DFT results

Calculations on Nb3B4 (Immm) with GGA-PBEsol (remark: not checked against measurements) yield an electron-phonon coupling strength λ of 0.319, an electron–phonon transport coupling parameter λtr for current along a of 0.313, a transport electron-phonon coupling constant λtr along b of 0.333, a c-axis transport electron–phonon coupling constant of 0.335 and an ω_log of 36.3 meV.